DFT results

Compound	Case	Theory	Remark	Result
additional molybdenum atom in the amorphous Ta₂O₅ matrix	energetically preferred site of each cell, arithmetic mean over cells	DD-PBE0 on r2SCAN geometries	not checked against measurements; a learned potential made the glass	transition level (5+/6+) above Ev 2.44 eV; transition level (4+/5+) above Ev 3.03 eV; transition level (3+/4+) above Ev 3.62 eV; triple donor level (2+/3+) above Ev 3.78 eV; double donor level (1+/2+) above Ev 4.15 eV; donor level (0/1+) above Ev 4.53 eV
elementary step Al(C₂H₅)I₂* → AlI₂* + C₂H₅* on θ-CuAl₂(001) with Al termination	-	optB88-vdW//rev-vdW-DF2	the same calculation in rev-vdW-DF2 missed its lab check	activation energy from the adsorbed reactant 0.79 eV; transition-state energy relative to the gas-phase reactant -1.31 eV